Calculations on tricarbonyl(2,3-dimethylbutadiene)ruthenium adsorbed on a full inhibitor layer of trimethoxy(propyl)silane (bound by Si(nPr)(OMe)3 + H* → SiC5H13O2* + CH4O; 2.8 per nm²) on a-SiO2 (4.1 OH/nm²) (1.45 nm² surface unit cell) with rev-vdW-DF2//r2SCAN+rVV10 (remark: not checked against measurements; one patch of a glass that a learned potential made; the slab has a lower form) yield an E_ads of the molecule (negative = bound) of -0.55 eV.

With ωB97M-V//r2SCAN+rVV10, we obtain for 1,2,4-triazole adsorbed on amorphous Si3N4 with 4.3 NH2 and 4.3 NH per nm² (1.16 nm² cell) (remark: not checked against measurements; one patch of a glass that a learned potential made; the slab has a lower form) an E_ads of the molecule (negative = bound) of -1.11 eV.

Calculations on (diisopropylamino)silane adsorbed on a full inhibitor layer of butanethiol (bound by BuSH → C4H9* + S* + ½ H2; 2.7 per nm²) on W (110), bare (1.48 nm² surface unit cell) with rev-vdW-DF2//r2SCAN+rVV10 (remark: not checked against measurements; the inhibitors move aside, over an unknown barrier) yield an E_ads of the molecule (negative = bound) of -1.18 eV.

With r2SCAN+rVV10, we obtain for HfI4 adsorbed on a full inhibitor layer of trimethoxy(propyl)silane (bound by Si(nPr)(OMe)3 → SiC6H15O3* + ½ H2; 1.9 per nm²) on bare Ru(0001) (1.57 nm² cell) (remark: not checked against measurements) an E_ads of the molecule (negative = bound) of -0.68 eV.